formula & symmetry & method & mean bond length between the Lu site and its 6 nearest neighbours [Å] \\
\hline
monoclinic sodium actinium lutetium selenide (Na2AcLuSe4) & P2/m, monoclinic & r2SCAN & 2.874 \\